First-principles data

crystal	case	method	remark	⟨ICOHP⟩ of intact Zr–N back bonds, before modification, surface Zr sites taking up 1 added Br [eV]	mean ICOHP per intact Zr–N back bond in the modified surface, surface Zr carrying 1 added Br [eV]
initially bare ZrN(100), after adsorbing 1.2 Br per nm²	0.84 nm² cell	r2SCAN+rVV10	from a provisional projection	-3.69	-3.36